Computed values

| crystal | system | theory | remark | ⁶⁹Ga isotropic hyperfine coupling [MHz] | ⁶⁹Ga anisotropic hyperfine parameter b (A∥ = a + 2b) [MHz] |
|---|---|---|---|---|---|
| gallium mononitride (GaN) | Al-Li pair (Al_Ga–Li_Ga), charge 0, spin 1, about C1 symmetry, nucleus: Ga with 4 N at 1.93 to 1.95 Å, 1.95 Å from the atom with the most spin, the higher in isotropic coupling's size of 2 such | PBEsol on HSE06 geometries | the isotropic part lacks core polarization | -35.5 | 0.95 |